Ca₂IrGe₂ (P4/mbm) / r2SCAN / electrons per atom (filled shells, Ir 5d): 8.3 / band centre from the Fermi level (filled shells, Ir 5d): -2.23 eV / electrons per atom (filled shells, Ge 4s): 1.5 / band centre from the Fermi level (filled shells, Ge 4s): -8.55 eV / electrons per atom (filled shells, Ge 4p): 3.4 / band centre from the Fermi level (filled shells, Ge 4p): -2.54 eV
BaSO₄ (I4₁/amd) / r2SCAN / distance to the next valence band: 0.07 eV
CeAgSn (P6₃mc) / r2SCAN / largest spin moment within a sphere: 1.06 μB / best other order less best altermagnet: -16 meV per magnetic atom
Mn₄CrO₈ (C2/m) / r2SCAN+U / net magnetic moment: 0.00 μB/atom
BiMg30NiO32 (Pmmm) / r2SCAN+U / electron mass (along a): 0.58 m_e / electron mass (along b): 0.60 m_e / electron mass (along c): 0.62 m_e
BaPb₈As₆ (R3̄) / r2SCAN+rVV10 / formation energy: -0.29 eV/atom
YCo₂SiP (I4mm) / r2SCAN / site moments (Co): 0.72 μB
C17H17BrO3 (P-1) / r2SCAN+rVV10 / volume: 9.2 Å³/atom
GaTeI (Pmn2₁) / r2SCAN shifted to the HSE06 gap with spin–orbit coupling / calculated onset above band gap: 0.30 eV / onset of direct absorption at 10 per μm: 2.77 eV / direct absorption at 589 nm: 0.00 per μm / efficiency of an ideal solar cell 0.5 μm thick by direct absorption: 14.2 %
Y₃Ni₁₃B₂ (P6/mmm) / r2SCAN / formation energy: -0.40 eV/atom
Li₃NpS₄ (P2/c) / r2SCAN / shear modulus: 22.6 GPa / Young's modulus: 57.2 GPa / Poisson ratio: 0.27 / density: 4.24 g/cm³ / hydrostatic bulk modulus: 40.7 GPa / universal anisotropy index: 0.26
Sb₂O₅ (C2/c) / r2SCAN / electrons per atom (filled shells, Sb 5s): 0.7 / band centre from the valence band top (filled shells, Sb 5s): -8.43 eV / electrons per atom (filled shells, Sb 5p): 1.1 / band centre from the valence band top (filled shells, Sb 5p): -4.90 eV / electrons per atom (filled shells, O 2p): 5.0 / band centre from the valence band top (filled shells, O 2p): -2.47 eV